## Mg2HgCdSe4 (I-4)
r²SCAN+rVV10 results
D_calc: 5.15 g/cm³
E_hull (compound itself excluded from the hull): 25 meV atom⁻¹
cohesive energy Ec: 3.02 eV/atom

## Ag2CdSiSe2S2(10-1) (Pc)
DFT-r2SCAN results
E_surf: 0.36 J m⁻²